Calculated properties

Compound & Space group & System & Method & Theoretical energy gap [eV] \\
\hline
Al1 Bi1 O6 Sc2 & R3 & (0001) biaxial strain, ε = -2% & HSEsol & 4.04 \\
ordered AlSe$_{0.5}$S$_{0.5}$ & R3m & - & r2SCAN & 1.57 \\